Simulation summary

Antimony on the germanium site (SbGe) in monoclinic K₂ZrGe₂O₇ (C2/c, no. 15) (at the allowed chemical potentials that minimize its formation energy) was studied in r2SCAN with HSE06 band edges (remark: further charges may be stable), where its defect formation energy at the valence band maximum (q = +1) equals -2.05 eV, its defect formation energy at the valence band maximum (q = 0) equals 1.69 eV and its defect formation energy at the valence band maximum (q = -1) equals 5.32 eV.